First-principles data

1. amorphous InGaO_x (In/Ga = 2/1), In atom (neighbours O at 2.11, 2.15, 2.19, 2.19 and 2.26 Å; H at 1.88 Å; nearest metal Ga at 3.05 Å; 1.88 Å from the defect) at an O vacancy holding one H (charge -1; as H on metal; the missing O was bonded to 4 In; nearest metals In at 2.1 Å, In at 2.2 Å, In at 2.3 Å, In at 2.4 Å and Ga at 2.7 Å): HSE06 ΔSCF on r2SCAN geometries (remark: not checked against measurements; a learned potential made the glass; it may ionize in a larger cell; metals trap two of the electrons, and in HSE06 such forms are almost never as stable as charge +1; without the cell's charged background, about 0.2 eV higher per unit of positive charge) ΔBE(In 3d) relative to the In mean in the defect-free film -0.36 eV
2. amorphous InZnO_x (In/Zn = 2/1), In atom (with a share of the trapped electrons; neighbours O at 2.18, 2.21, 2.24 and 2.31 Å; nearest metal In at 2.81 Å; 2.14 Å from the defect) at an O vacancy holding one H (charge -1; as H on metal; the missing O was bonded to 3 In and 1 Zn; nearest metals In at 1.9 Å, In at 2.1 Å, In at 2.6 Å, Zn at 2.7 Å and In at 2.9 Å): r2SCAN ΔSCF (remark: not checked against measurements; a learned potential made the glass; it may ionize in a larger cell; metals trap two of the electrons, and in HSE06 such forms are almost never as stable as charge +1; without the cell's charged background, about 0.2 eV higher per unit of positive charge) ΔBE(In 3d) relative to the In mean in the defect-free film -0.28 eV
3. amorphous indium gallium zinc oxide with an atomic ratio of In:Ga:Zn = 5:1:3, In atom (neighbours O at 2.06, 2.06, 2.06, 2.09 and 2.25 Å; nearest metal Ga at 3.05 Å), quenched sample no. 6, free of defects: r2SCAN ΔSCF (remark: not checked against measurements; a learned potential made the glass) ΔBE(In 3d) relative to the In mean in the defect-free film -0.10 eV
4. amorphous indium gallium zinc oxide with an atomic ratio of In:Ga:Zn = 2:1:1, nearest metal to an H on metal at an O vacancy holding two H (charge 0): LAK ΔSCF on r2SCAN geometries (remark: not checked against measurements; a learned potential made the glass; some sites include a lasting rearrangement of the glass) average In 3d binding energy shift for 8 sites occupied by In, with respect to the In average in the defect-free film 0.21 eV, min. ΔBE(In 3d) (8 In sites, vs. mean In BE of the defect-free film) -0.14 eV